Simulation summary

r2SCAN meta-GGA gives Ba2Sb2Te5 (space group Pbam) a calculated band-gap energy of 0.79 eV. r2SCAN+rVV10 gives tetragonal Bi2MnSnS6 (space group P42/nnm, No. 134) a maximum on-site magnetic moment of 4.12 Bohr magnetons, a μ_0M of 0.00 T and an energy advantage of parallel spin alignment over the best alternative arrangement of -12 meV per magnetic atom.